In2Mg2Ca2Ba in No. 166, germanium-for-indium substitution (Ge_{In}), 1 in 8 | GGA-PBEsol | density of states within about 0.4 eV of the Fermi energy 0.600 states/eV per atom
FeNbGe in No. 62, (010) surface, 5.7 Å film | PET-OMat-S (machine-learned potential) | specific surface energy 2.16 J/m²
Hf3ZrS7Te in P3m1, Se substituting for S (site 4 of 7), 1 in 28 | r2SCAN+D3(BJ) | density of states within about 0.4 eV of the Fermi energy 0.160 states/eV per atom
Ru2LaSrSi2 in No. 99, neutral lanthanum-site vacancy (V_{La}), 24-atom cell | SG4 | density of states within about 0.4 eV of the Fermi energy 0.566 states/eV per atom
AlGa3P2Sb2 in No. 6 | HSE | unit cell dimension a 6.703 Å | lattice constant b 4.083 Å | c-axis length 7.099 Å | ρ 4.629 g/cm3 | ⟨d_NN⟩ 2.436 Å | mean nearest-neighbour (NN) distance of antimony for a coordination number of 4 2.612 Å
AgGaSn2 in P4/mmm, Ge substituting for Sn, 12.5% Ge | TM (remark: doubtful) | density of states within about 0.4 eV of the Fermi energy 0.359 states/eV per atom
ScPt3Ga3 in R-3, neutral Pt interstitial, 28-atom cell, from the pure elements | GGA-PBEsol | energy of formation 0.85 eV
La5CoAu2 in Pbam, (100) surface, 4.5 Å film | HSE | theoretical bandgap 0.00 eV
ThSi2-type yttrium disilicide in No. 141, scandium-for-yttrium substitution (Sc_{Y}), 1 in 10 | GGA-PBEsol | density of states within about 0.4 eV of the Fermi energy 0.410 states/eV per atom
CuCa2N2 in No. 139, neutral interstitial calcium (Ca_{i}), 25-atom cell, from the pure elements | MACE-MPA-0 (machine-learned potential) | energy of formation 1.02 eV
NiSiO3 in C2/c, (001) surface, 7.3 Å film | HSE | ⟨d_NN⟩ 1.686 Å | vertical distance between the film's topmost and bottommost nuclei 5.983 Å | minimum nearest-neighbour distance 1.552 Å
CoFe2Mn2 in No. 160, (11-20) surface, 3.6 Å film | GGA-PBEsol (remark: doubtful) | ⟨d_NN⟩ 2.349 Å | vertical distance between the film's topmost and bottommost nuclei 2.678 Å | minimum nearest-neighbour distance 2.272 Å
NbAlLu2O7 in No. 8, neutral interstitial niobium (Nb_{i}), 33-atom cell, from the pure elements | MACE-MPA-0 (machine-learned potential) | energy of formation 3.20 eV
Mg16PSe15 in Imm2 | r2SCAN+D3(BJ) | theoretical largest energy gap near the Fermi level 2.014 eV | theoretical E_gap (HOMO-LUMO) 0.986 eV
Zr2Sn4S5ClSe6 in Cm, far pair | r2SCAN+D3(BJ)-ATM | energy of the pair relative to the two isolated defects 0.149 eV
AlIn2As3 in No. 164 | LDA | density of states within about 0.2 eV of the Fermi energy 0.507 states/eV per atom
MnAgNaTe2 in No. 156, sulfur-for-tellurium substitution (S_{Te}) (next to 1 Ag and 3 Mn), 1 in 12 | r²SCAN (remark: not the ground state) | total magnetization of the cell 30 Bohr magnetons | highest spin moment of any atom 4.535 Bohr magnetons
IrLaSiN in No. 129 | rev-vdW-DF2 | density of states within about 0.4 eV of the Fermi energy 0.318 states/eV per atom
ZrNi2Si2 in I4/mmm, In substituting for Ni, 1 in 10 | HSE | energy of substitution 2.64 eV
TiErGe in No. 129, (001) surface, 7.6 Å film | LDA+U | specific surface energy 0.64 J/m²
Au3RbSi in No. 160 | GGA-PBEsol | single-crystal elastic constant C11 55.26 GPa | single-crystal elastic constant C12 137.5 GPa | single-crystal elastic constant C13 49.38 GPa | single-crystal elastic constant C33 73.16 GPa | single-crystal elastic constant C44 -55.39 GPa
Al4In4As5Sb3 in No. 8, neutral antimony on the indium site (Sb_{In}) (site 3 of 4), 32-atom cell | r²SCAN | average outward movement of the atoms coordinating the defect site 0.117 Å | greatest distance moved by any host atom 0.153 Å
InZn2AuLa in No. 119, (100) surface, 6.5 Å film | r²SCAN | ⟨d_NN⟩ 2.673 Å | vertical distance between the film's topmost and bottommost nuclei 4.496 Å | minimum nearest-neighbour distance 2.356 Å
Al2Ru in No. 70, titanium-for-ruthenium substitution (Ti_{Ru}), 1 in 8 | SevenNet-0 (machine-learned potential) | energy of substitution 1.37 eV